Formula; System; Theory; Remark; Ga 2p binding energy shift scatter (1σ, 7 sites where the selected atom is Ga) [eV]
amorphous In-Ga oxide (In:Ga = 3:1); "nearest metal to an H on metal at an O vacancy holding one H (charge -1; with two electrons trapped on metals)"; LAK ΔSCF on r2SCAN geometries; "not checked against measurements; a learned potential made the glass; most sites may ionize in a larger cell; some sites aren't minima in HSE06; some sites include a lasting rearrangement of the glass; most sites are probably less stable than at charge +1"; 0.16